Calculated properties

- elemental silicon (Si), Sn on a lattice site next to Ga on a lattice site, most favourable atomic arrangement for each defect charge: HSE06 lowest principal value of the elastic dipole (positive if it expands the crystal) (charge +1, Fermi level at the valence band top) -0.4 eV, middle principal value of the elastic dipole (positive if it expands the crystal) (charge +1, Fermi level at the valence band top) 14.3 eV, highest principal value of the elastic dipole (positive if it expands the crystal) (charge +1, Fermi level at the valence band top) 14.3 eV